Simulation summary

- cubic InAs(110) covered by orthorhombic NbB(111), lattice match 2: r2SCAN+rVV10 d_min (film–substrate) 2.04 Å, interface dipole Δ -0.288 eV
- Cmcm SnSe(010) on P63/mmc InGaO3(11-20): r2SCAN+rVV10 with HSE06 band edges VBM of SnSe relative to InGaO3 2.96 eV, CBM of SnSe relative to InGaO3 0.157 eV
- I4/mmm Bi2O2Se(101) on P-3m1 MgI2(0001): r2SCAN+rVV10 interface separation energy 0.246 J m-2, d_min (film–substrate) 3.51 Å, interface dipole Δ 0.133 eV
- BiInO3/LaScO3, (001) orientation, at the in-plane lattice constant of Ba0.5Sr0.5Zr0.5Sn0.5O3: a dielectric-dependent hybrid + spin-orbit coupling (remark: this method failed a lab check: barrier for electrons) CBM of LaScO3 relative to BiInO3 1.81 eV
- orthorhombic KAuO2(001) covered by tetragonal WB(001): r2SCAN+rVV10 d_min (film–substrate) 3.14 Å, interface dipole Δ 2.89 eV
- trigonal Se(10-10)/ferroelectric orthorhombic HfO2(110): r2SCAN+rVV10 with HSE06 band edges VBM of Se relative to HfO2 2.09 eV, CBM of Se relative to HfO2 -2.38 eV
- orthorhombic LaOS(111)/cubic GaAs(110): r2SCAN+rVV10 with HSE06 band edges VBM of LaOS relative to GaAs 0.576 eV, CBM of LaOS relative to GaAs 1.78 eV
- triclinic In4Sn3O12(01-1)/cubic HfO2(111): r2SCAN+rVV10 with HSE06 band edges VBM of In4Sn3O12 relative to HfO2 -0.562 eV, CBM of In4Sn3O12 relative to HfO2 -3.21 eV